When Mn3In2I8 in #12 is calculated with r²SCAN+U+rVV10, the enthalpy of formation is -0.68 eV/atom.
When K2ZrF6 (potassium fluorozirconate) in #63 is calculated with DFT-r2SCAN, the unsigned quadrupole coupling constant (QCC) of Zr is 35.2 MHz and the frequency of the uppermost Zr NQR line is 9.67 MHz.
When Ag3Br2Cl3 in #8 is calculated with r²SCAN+rVV10, the ΔE_hull is 37 meV per atom, the cohesion energy is 2.54 eV/atom and the ρ is 4.75 g/cc.
We ran DFT-r2SCAN on Y3Al in #221 and found that its on-site magnetic moment m_Y is 0.33 μ_B and its on-site magnetic moment m_Al is -0.06 μ_B.
When BaZr2F11 in #72 is calculated with DFT-r2SCAN, the unsigned quadrupole coupling constant (QCC) of Zr is 43.0 MHz and the frequency of the uppermost Zr NQR line is 12.1 MHz.
When Sc3ZrRu4 in R-3m is calculated with DFT-r2SCAN, the Zr–Ru nearest-neighbor distance is 2.75 Å and the Sc–Ru nearest-neighbor distance is 2.76 Å.
We ran r²SCAN+rVV10 on HgCdAsBr in #51 and found that its band gap pressure coefficient is 102 meV/GPa, its calculated volumetric deformation potential of the energy gap is -2.30 eV, its calculated direct-gap volume deformation potential aV is -2.07 eV and its modulus of hydrostatic compression is 22.6 GPa.
When Ba2Au4AlSn3 in #115 is calculated with DFT-r2SCAN, the Au–Al nearest-neighbor distance is 2.73 Å, the Au–Sn nearest-neighbor distance is 2.73 Å and the Ba–Sn nearest-neighbor distance is 3.61 Å.
We ran r²SCAN+rVV10 on ZrGeTeSe3 in #36 and found that its average Bader volume of Zr is 13.6 Å³, its average Bader volume of Ge is 19.1 Å³, its average Bader volume of Te is 35.6 Å³ and its average Bader volume of Se is 31.1 Å³.
When Ca2Ag17 in #166 is calculated with DFT-r2SCAN, the cell volume per atom is 19.5 A^3/atom.
We ran DFT-r2SCAN on PdPt2B2 in #9 and found that its ρλ along the worst axis is 21.7 ×10⁻¹⁶ Ω m².
When Ti2Ir3Sn2 in #160 is calculated with DFT-r2SCAN, the number of electrons in occupied 3d states per Ti atom is 2.8, the occupied Ti 3d band center relative to the Fermi level is -2.97 eV, the number of electrons in occupied 5d states per Ir atom is 8.1, the occupied Ir 5d band center relative to the Fermi level is -3.85 eV, the number of electrons in occupied 5s states per Sn atom is 1.4 and the occupied Sn 5s band center relative to the Fermi level is -9.23 eV.
We ran DFT-r2SCAN on Ag5Al2 in P-1 and found that its number of electrons in occupied 4d states per Ag atom is 9.8, its occupied Ag 4d band center relative to the Fermi level is -5.37 eV, its number of electrons in occupied 3p states per Al atom is 2.6 and its occupied Al 3p band center relative to the Fermi level is -3.70 eV.
We ran r²SCAN+U+rVV10 on KNiRuBr6 in #149 and found that its energy offset ΔE to the next same-spin valence band is 0.02 eV.
When Ca2ZnMoO6 in #14 is calculated with DFT-r2SCAN, the enthalpy of formation is -2.59 eV/atom.
When TaPdPt in #40 is calculated with DFT-r2SCAN, the imaginary part of the interband dielectric function at 0.5 eV is 2.9, the imaginary part of the interband dielectric function at 0.75 eV is 3.6, the imaginary part of the interband dielectric function at 1 eV is 12, the imaginary part of the interband dielectric function at 1.25 eV is 15, the imaginary part of the interband dielectric function at 1.5 eV is 8.4 and the imaginary part of the interband dielectric function at 2 eV is 14.